Formula, Space group, System, Method, Result
TaH₂, "Pnma, No. 62", -, r2SCAN meta-GGA, density 13.39 g cm⁻³; total density of states (TDOS) at E_F 0.26 per eV per atom
Pa3Co3Sb4, I-43d, -, r2SCAN+rVV10, density 11.27 g cm⁻³; formation energy with respect to competing phases -192 meV/atom; E_coh per atom 5.36 eV atom⁻¹
Zr₂PNI₂, "P2₁/m, No. 11", -, "r2SCAN+D4, averaged at 300 K", average hole effective mass 0.34 m_0
TaCo₂B₂, "P3₁, No. 144", -, r2SCAN meta-GGA, √⟨v_F²⟩ 1.37 10⁵ m/s
TaNiAs₂, "Pnma, No. 62", "(1 0 2) facet, no spin", r2SCAN meta-GGA, E_surf 0.9 J/m²
Ca₂YN₂, "P-3m1, No. 164", -, r2SCAN meta-GGA, net spin moment 0.0 μ_B/atom
Tl2MgHfS4, C2/c, -, r2SCAN+rVV10, density 6.74 g cm⁻³; formation energy with respect to competing phases 13 meV/atom; E_coh per atom 4.48 eV atom⁻¹
Tl₆Si₂O₇, "R-3, No. 148", -, r2SCAN meta-GGA, density 6.71 g cm⁻³; formation energy with respect to competing phases 55 meV/atom; E_coh per atom 4.44 eV atom⁻¹